Formula & System & Theory & Remark & Result \\
\hline
isolated slab with 2 metal-atom layers built from bulk ferroelectric Pca21 HfO$_2$ in the (010) orientation & polar axis along c, 2 H$_2$O adsorbed on each surface per 26 Å² cell & r2SCAN+rVV10 & not checked against measurements; sensitive to the arrangement of H; the k-mesh can miss a band edge & average ionization potential of the two surfaces 7.20 eV; electron affinity referenced to the mean vacuum level of the two surfaces 1.61 eV; calculated band gap (counting any surface states) 5.6 eV \\
a free-standing (010) film of 6 cation layers cut from monoclinic (P21/c) ZrO2 & at +3% biaxial strain, bare & r2SCAN+rVV10 & the same calculation in HSE06 missed its lab check; the k-mesh can miss a band edge & average bulk-referenced IP of the two surfaces 8.11 eV \\
isolated slab with 7 metal-atom layers built from bulk ferroelectric Pca21 Hf$_{0.5}$Zr$_{0.5}$O$_2$ in the (010) orientation & [001] polar axis, Hf and Zr on alternating atomic planes, pristine surfaces & one-shot HSE06 on r2SCAN+rVV10 orbitals and geometries & this method missed its lab check; the k-mesh can miss a band edge & bulk-referenced IP of the surface with the higher vacuum energy 8.53 eV; ionisation energy from the bulk band edge (face with the lower vacuum level) 8.46 eV \\